First-principles data

At the SCAN+rVV10 level, InGaSeS [Ima2] (remark: doubtful: it includes the strain energy of another functional's geometry) shows an energy of mixing from InGaSe2 and InGaS2 in the I4/mcm structure of 3.986 meV/atom.